Computed values

gas-phase dissociation BBr3(py) → BBr3 + pyridine, py: pyridine by PBE0-D3(BJ)//ωB97X-D3(BJ) (remark: not checked against measurements) -> 0 K bond dissociation energy 1.28 eV
tetragonal (P42/nmc) Hf0.5Zr0.5O2 with Mo on 12.5% of the cation sites and compensating vacancies on 6.25% of the cation sites, stress-free, one quasi-random Zr14Hf12Mo4O64 cell by DFT-r2SCAN (remark: not checked against measurements; the tetragonal cell is distorted, and is tetragonal only on average) -> calculated Eg (counting any defect levels) 2.5 eV
gas-phase reaction BH3(PMe3) → BH3 + PMe3 by a collision-limit estimate on ωB97M-V//PBE0-D3(BJ) (remark: not checked against measurements) -> upper-bound log10 k(p→∞) at 200 °C, with k in s⁻¹ -0.3, upper-bound log10 k(p→∞) at 300 °C, with k in s⁻¹ 2.7, upper-bound log10 k(p→∞) at 400 °C, with k in s⁻¹ 4.9
SiH₂F* dissociation into SiH₂* and F* on the Si-terminated C49-TiSi₂(021) surface (a < c < b) by RPBE//rev-vdW-DF2 -> activation energy from the adsorbed reactant 0.87 eV
alpha-quartz SiO2 (P3221), S on O's site, net spin 0 μB at charge +2 and 1 μB at charge +1 by HISS (remark: it has rearranged away from the named sites; the same atoms are lower as another defect) -> mass-weighted structural difference ΔQ = (Σ mi ΔR_i²)^½ between charge states +2 and +1 9.28 amu^½ Å, maximum atomic displacement between charge states +2 and +1 0.77 Å
neutral Ne atom interacting with a neutral Ir atom in vacuum, state: lowest found, energy reference: free atoms by scalar-relativistic MP2 (remark: not checked against measurements; lacks spin-orbit coupling, which matters here) -> potential energy of interaction with the atoms 1.8 Å apart 2.713 eV, potential energy of interaction with the atoms 2 Å apart 1.265 eV, potential energy of interaction with the atoms 2.4 Å apart 0.364 eV, potential energy of interaction with the atoms 2.6 Å apart 0.213 eV, potential energy of interaction with the atoms 2.8 Å apart 0.128 eV
hydrogen interstitial defect in a-In-Zn-O, In/Zn = 2/1 by DFT-HSE06 (remark: a learned potential made the glass; not checked against measurements; some of its traps are shallow in r2SCAN, and may ionise in a larger cell) -> standard deviation over sites of the energy difference ΔE (hydroxyl adjacent to two trapped electrons minus hydride) at charge -1 0.58 eV
monoclinic hafnium(IV) oxide (P2₁/c, #14), Y-vacancy pair (Y_Hf–Vac_O), charge 0, spin 1/2, on the O site with 3 Hf at a mean 2.08 Å, about C1 symmetry, nucleus: Hf with 6 O at 2.04 to 2.23 Å, 3.45 Å from the atom with the most spin by DFT-HSE06 -> ∫(ρ↑ − ρ↓) dV over the atom's Voronoi cell 0.208 electrons, s-orbital spin population in the atom's PAW sphere 0.003 electrons, integrated p spin density inside the atomic PAW sphere 0.006 electrons, d-orbital spin population in the atom's PAW sphere 0.090 electrons
8-formula-unit SrTiO₃ perovskite supercell with 1 Ce substituted for Ti, stress-free, space group R3 by HSE06 on r2SCAN+rVV10 geometries (remark: not checked against measurements) -> calculated Eg 4.0 eV
the gas-phase dissociative ionization e⁻ + MoSCl → MoCl + S⁺ + 2 e⁻ by ωB97M-V//ωB97X-D3(BJ) (remark: not checked against measurements) -> thermodynamic threshold (T = 0 K) 14.63 eV
cross-layer V_S–V_S divacancy in free-standing monolayer 1T-HfS₂ by rev-vdW-DF2 (remark: depends on the cell's size; not checked against measurements) -> formation energy of the neutral defect relative to α-S 7.15 eV, E_f (q = 0, Hf-rich) 2.44 eV, E_f (q = 0, S-rich) 7.15 eV
CsCl-type PdLi (Pm3̄m, #221), DFT-r2SCAN optimised crystal structure by DFT-r2SCAN -> specific Sharvin conductance, (001) plane 0.696 ×10¹⁵ S/m², specific Sharvin conductance, (110) plane 0.727 ×10¹⁵ S/m², specific Sharvin conductance, (111) plane 0.773 ×10¹⁵ S/m²
diamond-cubic Ge (Fd-3m), vacancy of Ge, at the measured lattice, charge -1, spin 1/2, about Cs symmetry, nucleus: Ge with 4 Ge at 2.45 to 2.47 Å, 4.21 Å from the atom with the most spin by PBEsol on HSE06 geometries (remark: probably depends on the cell's size; sensitive to the k-mesh) -> ∫(ρ↑ − ρ↓) dV over the atom's Voronoi cell 0.026 electrons
4H-SiC (P63mc), Hf on Si's site, 4H polytype, quasi-cubic (k) Si site, neutral, 1e20 defects/cm³ by PBEsol (partly with r2SCAN force constants) + T-matrix and Boltzmann transport (remark: the same calculation in r2SCAN missed its lab check; from a small supercell, whose images affect the defect strongly) -> mean rate of pure mass-difference scattering of phonons by defects at 2 THz 3.8 ns⁻¹, mean rate of pure mass-difference scattering of phonons by defects at 3 THz 49 ns⁻¹, mean rate of pure mass-difference scattering of phonons by defects at 4 THz 650 ns⁻¹, mean rate of pure mass-difference scattering of phonons by defects at 6 THz 110 ns⁻¹, mean rate of pure mass-difference scattering of phonons by defects at 8 THz 59 ns⁻¹, mean rate of pure mass-difference scattering of phonons by defects at 12 THz 68 ns⁻¹
amorphous Al₂O₃ film surface with an areal OH density of 7.2/nm², reaction OH* + aniline → NHPh* + H2O, 10 Pa gas pressure, 1.11 nm² cell by transition-state theory on optB88-vdW//r2SCAN+rVV10 (remark: not checked against measurements; one patch of a glass that a learned potential made; the slab has a lower form) -> Arrhenius desorption energy E_des of the gaseous product, T = 250 °C 0.50 eV, decadic logarithm of the rate constant for release of the gaseous product from the surface in s⁻¹ at 250 °C 10.9
HfSi (Pnma), Hf vacancy by PBEsol + transition-state theory with r2SCAN vibrations (remark: the same calculation in r2SCAN missed its lab check on diffusion in compounds; a lower path may exist) -> log10 Dd ∥ c (defect diffusivity in cm²/s, T = 300 °C) -36.4
one Al atom on a free-standing octahedral (1T) HfSe₂ monolayer missing one Se atom from its upper face by rev-vdW-DF2 on r2SCAN+rVV10 geometries (remark: the same calculation in r2SCAN+rVV10 missed its lab check) -> Eb at the lowest-energy site, relative to the free atom (positive = bound) 2.45 eV, transition-state energy relative to the isolated atom, for passage through the sheet -0.88 eV, energy at the most stable site relative to an adatom on the pristine sheet -0.07 eV, energy at the through-sheet saddle point with respect to an adatom on the defect-free sheet 1.51 eV
rearranged amorphous Si₃N₄ with NH₂ and NH groups, one impact of a neutral 25 eV Ar atom, incident along the normal, aimed at a point 0.1 Å from the highest Si atom, on a line that passes 0.60 Å from H 0.7 Å above the top and 0.66 Å from N at the top, slab at 0 K, depths below the host's highest atom, negative above it by r2SCAN molecular dynamics (remark: the total energy wasn't well conserved; one trajectory, not a mean; a learned potential made the glass) -> rise in potential energy 36.8 fs into the simulation 5.48 eV, rise in potential energy 50.7 fs into the simulation 14.82 eV, rise in potential energy 80.8 fs into the simulation 15.52 eV, rise in potential energy 108.7 fs into the simulation 14.59 eV, rise in potential energy 153.9 fs into the simulation 14.00 eV, rise in potential energy 174.7 fs into the simulation 12.15 eV
Rh₃Ti (Pm3̄m, #221) by TASK (remark: not checked against measurements) -> product of bulk resistivity and electron mean free path, ρ₀λ, for constant mean free path 6.93 ×10⁻¹⁶ Ω m²
the gas-phase protolysis TiCl4 + N2H4 → Ti(NH2NH)Cl3 + HCl by ωB97X-D3(BJ) -> molar reaction entropy ΔrS at T = 298 K and p = 1 bar -3.9 J/(mol K), ΔZPVE from reactants to products -12.3 kJ/mol
P substituting for Al at the Σ9 (221)[1-10] symmetric tilt grain boundary in CsCl-type NiAl, 4.06 solute atoms per nm² by PBEsol + Landauer transport (remark: the same calculation in r2SCAN missed its lab check on pure metals' clean boundaries; a lower structure may exist; the solute changed the boundary's structure; may not be converged) -> increase in resistance-area product over the clean boundary 0.060 fΩ m², resistance-area product 1.12 fΩ m², mean electron reflection probability 54.4 %, area-normalised Landauer conductance, G/A 0.4849 ×10¹⁵ S/m²
the product complex of the gas-phase abstraction MoO2Cl2 + H → MoO2Cl + HCl, doublet by PBE0-D3(BJ)//ωB97X-D3(BJ) (remark: not checked against measurements) -> enthalpy relative to the separated reactants at 298 K -58.1 kJ/mol
amorphous In-Ga-Zn-O (In:Ga:Zn = 5:1:6), In atom (neighbours O at 2.09, 2.14, 2.16, 2.22 and 2.24 Å; nearest metal In at 3.30 Å; 4.43 Å from the defect) at an O vacancy (charge +1; the missing O was bonded to 1 In, 1 Ga and 1 Zn; nearest metals Zn at 1.7 Å, Ga at 1.9 Å, In at 2.7 Å, Zn at 3.3 Å and Zn at 3.3 Å) by HSE06 on r2SCAN geometries (remark: not checked against measurements; a learned potential made the glass; it may ionize in a larger cell; this method's Ga and In couplings were 30 to 70% too small in two measured radicals; the isotropic part lacks core polarization; this form is never the stable one in HSE06) -> isotropic hyperfine constant A_iso of ¹¹⁵In 81.0 MHz, smallest-magnitude principal value of the ¹¹⁵In hyperfine tensor 79.0 MHz, ¹¹⁵In A-tensor principal value (middle by absolute value) 79.0 MHz, strongest principal hyperfine coupling to the indium-115 nucleus 84.0 MHz
the reaction CHCCHCHCHCHO* + O* → CHCCHCCHCHO* + OH* on Ru(0001) by rev-vdW-DF2 (remark: this method missed its lab check) -> activation energy relative to the separately adsorbed reactants 1.52 eV